First-principles data

Compound, Space group, System, Theory, Remark, Result
hexagonal lanthanum oxide, P-3m1, "nearest-neighbor Ge_La–H_i pair, charge +2, atom: O with 1 H at 0.98 Å, 5 La at 2.55 to 2.86 Å and 1 O at 2.80 Å, 1.0 Å from the defect", r²SCAN, -, net Bader charge on O in the ground state -1.40 e; defect-induced change in the Bader charge on oxygen 0.04 e
NbC, Fm-3m, "Ga migration by the vacancy mechanism, on C's site, paired with a vacancy of C", optB86b-vdW on r2SCAN geometries, not checked against measurements; activation energies built on it missed their lab check, "3D migration barrier 2.83 eV; E_saddle,max (solute hops) − E_min (solute–vacancy pair) 2.83 eV"
a-InGaZnO4 surface at a coverage of 6.9 OH/nm², -, "band of the Si-H stretch of SiH2 bonded to two O (the higher in wavenumber of 2 such; one mode per cell) at the reacting site after the step O-H* + O-SiH2(NEt2)* → (O)2SiH2* + HNEt2 (earlier: SiH2(NEt2)2 binds at O-H and loses NEt2 as HNEt2), A_cell = 1.2 nm²", GGA-PBEsol, "not checked against measurements; one small patch, and a learned potential made the glass; the product may have lower forms", absolute IR intensity A per cell (E-field perpendicular to the surface) 91 km/mol
antipolar orthorhombic Pbca HfO2 with a lutetium cation fraction of 6.25% and a compensating oxygen-vacancy concentration of 1.56% of O sites, -, "in-plane lattice fixed to the polar phase's (001) plane at -2% biaxial strain, most stable orientation of this phase, one Hf30Lu2O63 special quasirandom structure", r2SCAN+rVV10, -, volume per cation site 33.13 Å^3; mean in-plane stress (tensile positive) -0.1 GPa
amorphous Ga-Zn oxide (Ga:Zn = 1:5), -, "Zn atom (bonded to 4 O; 3.63 Å from the defect) at an O vacancy holding two H (charge 0; as two H on metals; the missing O was bonded to 1 Ga and 3 Zn; nearest metals Ga at 1.6 Å, Zn at 2.1 Å, Zn at 2.2 Å, Zn at 3.0 Å and Zn at 3.5 Å)", r²SCAN, not checked against measurements; a learned potential made the glass; includes a lasting rearrangement of the glass; with the core hole its sign may differ, "initial-state Zn 1s binding energy relative to the average for zinc in the defect-free film -0.12 eV; Zn 1s BE shift (initial state only, same atom, defective minus pristine) 0.08 eV"
non-crystalline In–Ga–Zn oxide with [In]:[Ga]:[Zn] = 4:1:1, -, "O atom (bonded to 3 In at 2.01 to 2.29 Å), sample 7, generated by quenching, no defect introduced", r2SCAN with semicore states, such values missed their lab check; a learned potential made the glass, ¹⁷O quadrupolar coupling constant C_Q 5.35 MHz
amorphous oxide of In and Ga in the atomic ratio 1:1, -, "Ga atom (neighbours O at 1.84, 1.85, 1.86 and 1.91 Å; nearest metal In at 2.92 Å; 3.78 Å from the defect) at an O vacancy holding one H (charge 0; as H on metal; the missing O was bonded to 1 In and 2 Ga; nearest metals Ga at 2.0 Å, Ga at 2.3 Å, In at 2.4 Å, In at 2.7 Å and In at 3.5 Å)", HSE06 on r2SCAN geometries, a learned potential made the glass; this form is never the stable one in HSE06, s contribution to the local spin moment in the PAW sphere 0.004 electrons; p spin population ρ_p inside the atom's PAW sphere 0.007 electrons; net spin of d character in the atom's projector augmented-wave sphere 0.001 electrons
monoclinic zirconia, P2_1/c, "nearest-neighbor N_O–F_i pair, charge -1, spin 1/2, on the O site with 3 Zr at a mean 2.09 Å, about C1 symmetry, nucleus: Zr with 6 O at 2.07 to 2.35 Å, 1 N at 2.13 Å and 1 F at 2.54 Å, 2.13 Å from the atom with the most spin", DD-PBE0 on HSE06 geometries, this charge is never the stable one; the isotropic part is numerically unsure by about 3 MHz; the isotropic part lacks core polarization, a_iso(⁹¹Zr) -3.85 MHz
a shorted capacitor of polar (Pca21) ZrO2 (001) between Ti-ended TiN(111) electrodes, -, "8 cation planes thick, rock-salt TiN strained to fit the film, abrupt single-domain model, polarization counted from cubic fluorite, with 1/2 H added for each outermost cation at its top interface, polarized toward the top interface", r2SCAN+rVV10, "not checked against measurements; a band edge is near the Fermi level in r2SCAN+rVV10, so carriers may spill into the film in the reference capacitor; electrons in the film probably pin an interface's barrier in the reference capacitor", change in conduction band offset at the top electrode relative to the stoichiometric interface 0.39 eV
phosphosilicate glass with one P to eight Si (modelled as Si32P4O74), -, "reaction Si-O + H2S → Si-SH + H-O of one molecule with one Si-O bond, at one 1.62 Å bond picked as typical, with the attacked Si bonded to 4 O, and the leaving O to 2 Si at an angle of 141° to the bond", rev-vdW-DF2 on r2SCAN+rVV10 geometries, "barely checked against measurements; the glass is a bond-switching model; other bonds change too; probably about 0.2 eV too low, to judge by coupled cluster on molecules", E_TS (vs. free gas + empty glass) 2.18 eV; energy barrier relative to the most stable pre-reaction complex at the bond 1.58 eV
an extra Ar atom in amorphous Ti35Si22N43, -, "in one cell, at the most stable site, with nearby atoms Ti 2.62, N 2.65, Si 2.72, N 2.75, N 2.77, Ti 2.99, Ti 3.00, N 3.01, Ti 3.10, Ti 3.26 Å away, without zero-point energy", RPBE on rescaled r2SCAN geometries, "not checked against measurements; a most stable site has a host atom moved to another place, and a lower one may have been missed; a learned potential made the glass", "insertion energy at the most favourable site per atom, with respect to Ar gas 3.32 eV"
"freestanding Hf0.5Zr0.5O2 membrane with (011) faces and 8 cation layers, derived from the monoclinic P21/c polymorph", -, "Hf and Zr ordered in alternating planes, 1 × (O → 2 Cl) per face per 38 Å² surface cell", one-shot HSE06 on r2SCAN+rVV10 orbitals and geometries, this method missed its lab check; the k-mesh can miss a band edge, ionization energy (IE) from the bulk VBM to the higher of the two faces' vacuum levels 9.50 eV; ionisation potential from the bulk valence band maximum at the lower-vacuum-level face 9.46 eV
Co(CO)4 adsorbed on Al/Co-terminated CoAl(110) precovered with 14.3 Al per nm², -, 0.91 nm² cell, optB88-vdW//rev-vdW-DF2, the same calculation in rev-vdW-DF2 missed its lab check on clean surfaces, energy of adsorption (negative = exothermic) -2.56 eV
ZrO2 (polar orthorhombic Pca2₁) doped with La on 12.5% of the cation sublattice and charge-balanced by vacancies on 3.12% of O sites, -, "in-plane lattice fixed to the polar phase's (001) plane at +2% biaxial strain, most stable orientation of this phase, one Zr28La4O62 special quasirandom structure", HSE06 on r2SCAN+rVV10 geometries, not checked against measurements; the best-oriented polar phase is strongly distorted, calculated bandgap energy (counting any defect levels) 5.26 eV
nitrided 4H-SiC/SiO2 stack with (0001) and (000-1) interfaces, -, "interstitial H (charge -1; 1.5 Å into the amorphous SiO2 from the interface at the Si face (0001) of 4H-SiC; nearest its centre are H at 0.0 Å, C at 1.1 Å and H at 1.7 Å) in a stack", PBEsol on HSE06 geometries, atoms' shifts narrowly missed their lab check; one small model of the interface; includes a wider rearrangement of the stack; atoms move off their sites, "defect-induced O 1s BE shift in the initial-state approximation (one atom, 3.3 Å from the defect center) -0.47 eV; defect-induced initial-state O 1s binding-energy shift for one atom 3.6 Å from the defect center (lower-valued of 2 site types at that distance) -0.41 eV; initial-state O 1s core-level shift (CLS) in binding energy due to the defect for a single atom at 3.6 Å from its centre (higher in value of 2 inequivalent sites there) -0.32 eV; defect-induced initial-state O 1s binding-energy shift for one atom 3.7 Å from the defect center (lower-valued of 2 site types at that distance) -0.42 eV; initial-state O 1s core-level shift (CLS) in binding energy due to the defect for a single atom at 3.7 Å from its centre (higher in value of 2 inequivalent sites there) -0.20 eV; defect-induced N 1s BE shift in the initial-state approximation (one atom, 3.7 Å from the defect center) -0.89 eV"
clean (111) surface of copper, -, "O atom (bonded to 3 Cu of the surface; one of 2 alike) of the adsorbed product of the step O2 → O* + O* (O2 dissociates at its O-O bond), coverage 1.14 × 10¹⁴ cm⁻²", r2SCAN+rVV10, the product may have lower forms, shortest O–Cu bond length to the surface 1.80 Å; length of the longest bond from oxygen to surface copper 1.87 Å; Δz above the uppermost heavy atom of the adsorbate-free surface 1.3 Å
fluorinated (-111) face of monoclinic-phase HfO2 carrying 18.3 fluorine atoms per square nanometer, -, "surface F atom (bonded to Hf; 0.4 Å below the adsorbate-free surface's top heavy atom; one of 2 alike) beside intact adsorbed acetone, coverage 0.76 × 10¹⁴ cm⁻²", r2SCAN on r2SCAN+rVV10 geometries, "the surface is metastable, as it has a lower form; a bond of the surface opens", "net Bader charge of the fluorine atom in the ground state -0.68 e; F Bader charge (core-hole state, incl. hole charge) 0.05 e; range (max − min) of F 1s shifts over like atoms in the initial-state approximation 0.15 eV"
β-gallium oxide, -, "nearest-neighbor Ca_Ga–Ti_Ga pair, charge +1, spin 1/2, on the Ga site with 6 O at a mean 2.00 Å and the Ga site with 6 O at a mean 2.00 Å, about C1 symmetry, nucleus: O with 3 Ga at 1.86 to 1.95 Å, 2.76 Å from the atom with the most spin", HSE, -, Fermi contact hyperfine coupling a_iso of ¹⁷O -8.04 MHz; A_dip(¹⁷O) (A∥ = A_iso + 2A_dip) -7.49 MHz; ¹⁷O C_Q 6.71 MHz; asymmetry parameter η 0.15; Voronoi spin population of the atom 0.040 electrons; atomic s spin population ρ_s (PAW sphere) 0.001 electrons
Al2 As1 Sb1, P-4m2, "Ca_Al defect, ordered alloy, elemental reference states for all atomic chemical potentials", rev-vdW-DF2 with HSE06 band edges, not checked against measurements, "defect formation energy with E_F halfway between the VBM and CBM 0.28 eV; energetically most favorable charge state, Fermi level halfway between VBM and CBM -1 e"
SiC (silicon carbide), F-43m, under isotropic tensile stress, r²SCAN, -, engineering volume strain ε_V at a direction-averaged linear strain of 12% 40.5 %; engineering volume strain ε_V at a direction-averaged linear strain of 14% 48.2 %; engineering volume strain ε_V at a direction-averaged linear strain of 16% 56.1 %; engineering volume strain ε_V at a direction-averaged linear strain of 18% 64.3 %; engineering volume strain ε_V at a direction-averaged linear strain of 20% 72.8 %
Ga vacancy near the pseudomorphic Al0.5Ga0.5N/GaN(0001) interface, -, "1.6 Å into GaN from interface 2, N-polarity (000-1) face of GaN touching Al0.5Ga0.5N, 4 bonds to N", HSE, one site in one model; this method missed its lab check, "isotropic HFCC (14N) of the atom with the largest spin population, charge state -2 38.7 MHz"
Zn at the (21-31) twin boundary in hcp Ru, -, "substituting for Ru 3.5 Å from the boundary plane, one solute atom per 0.93 nm²", r²SCAN, this method missed its lab check, "ΔE_seg (bulk Ru substitutional reference, negative = exothermic segregation) -0.37 eV"
a-GeS2, -, one Xe atom, transition-state theory on PBE0-D3(BJ) on r2SCAN+rVV10 geometries, "not checked against measurements; a learned potential made the glass; uncertain by an order of magnitude or more; a real film may be far more permeable; in some cells the barrier is only a lower bound for its path, or the top is approximate, as no saddle converged", "log10 of the permeation coefficient in mol/(m·s·Pa) (low-pressure limit, 25 °C, median of 5 cells) -26.1; log10 of the permeation coefficient in mol/(m·s·Pa) (low-pressure limit, 200 °C, median of 5 cells) -21.7; log10 of the permeation coefficient in mol/(m·s·Pa) (low-pressure limit, 400 °C, median of 5 cells) -19.5"
"Ru(EtCp)2 adsorbed on chlorinated rutile TiO2(110), with 2.6 terminal Cl and 2.6 bridging Cl per nm²", -, "molecular adsorbate, areal density 0.87 nm⁻²", r2SCAN+rVV10, "the gap nearly closes, so it's sensitive to the cell and method", slab deformation energy 0.11 eV; E(adsorbate in adsorbed geometry) − E(relaxed free adsorbate) 0.08 eV; interaction energy of the deformed adsorbate and surface -1.29 eV; nonlocal dispersion contribution to the adsorption energy -0.74 eV